Simulation summary

trigonal LaScPt2Ga2 (space group #164)
functional: PET-MAD-S 1.6 (machine-learned potential)
formation enthalpy: -1.15 eV atom⁻¹